Simulation summary

Be$_{2}$ZnTe$_{3}$ (Cc, No. 9) | AMSET without the carriers' screening of phonons (r2SCAN's bands fitted to HSE06's, with spin-orbit coupling) | Fröhlich scattering fraction for holes in the impurity-free crystal at 900 K: 92 % | AMSET p-type PF_best/PF_worst at 900 K and the optimal doping for the best axis: 1.0 | doping-optimised p-type AMSET power factor along the most favourable axis at 900 K: 20.7 μW/(cm K²) | p-type conductivity at p = 10¹⁹ cm⁻³ and 900 K (AMSET): 45 S/cm | hole drift mobility μ computed using AMSET at a carrier density of 10¹⁹ cm⁻³ and 900 K: 28 cm² V⁻¹ s⁻¹
hexagonal antiperovskite Ba$_{3}$LiN | DFT (r2SCAN) (remark: the magnetic order is undecided) | magnetic moment per atom: 0.12 μB/atom
Cd2SnO4 (Pbam), (110) surface | DFT (r2SCAN) | E$_{surf}$: 1.34 J/m^2
Ti6InBi (Pm-3) | DFT (PBEsol) | bulk modulus: 119 GPa
SrP$_{6}$N$_{12}$H$_{4}$ (Fmm2, No. 42) | GLLB-SC | calculated GLLB-SC direct–fundamental gap difference: 0.19 eV
RaSb$_{2}$O$_{6}$ (Cmcm, No. 63) | hybrid DFT (HSE06) | calculated bandgap energy: 3.15 eV
(2 0 1) RhRaP surface (P2$_{1}$3, No. 198) | DFT (r2SCAN) | E$_{surf}$: 0.84 J/m^2
Tb6As5 (C2/m) | DFT (r2SCAN) (remark: 4f moments left out) | magnetic moment per atom: 0.00 μB/atom
(1 2 1) CuZr$_{6}$O surface (P-1, No. 2) | DFT (r2SCAN) | work function φ: 3.76 eV
ScCo2Si2 (I4/mmm), (001) surface, no spin | DFT (r2SCAN) | E$_{surf}$: 1.87 J/m^2
Pd$_{3}$Te (I-4, No. 82) | DFT (r2SCAN) | magnetic moment per atom: 0.00 μB/atom
Ta$_{3}$ZrC$_{4}$ (R-3m, No. 166) | DFT (r2SCAN) | theoretical density: 12.26 g/cm^3 | energy above the convex hull of competing phases: 3 meV atom⁻¹ | N(E$_{F}$): 0.28 per eV per atom
(10-14) TaInMg$_{2}$O$_{6}$ surface (R3, No. 146) | DFT (r2SCAN) | E$_{surf}$: 1.44 J/m^2
Ba4SrO5 (R-3m) | hybrid DFT (HSE06) | calculated E$_{g}$ (direct): 3.50 eV
CdZn4Se5 (I-4m2) | ensemble Monte Carlo (on r2SCAN's valleys corrected by HSE06) | mean electron velocity over the first 50 nm of travel (E = 100 kV/cm): 3.41 10⁷ cm/s | electron drift velocity v$_{d}$ at E = 100 kV/cm: 0.86 10⁷ cm/s
CuAgF$_{4}$ (P2$_{1}$/c, No. 14) | r2SCAN+U | calculated bandgap energy: 1.12 eV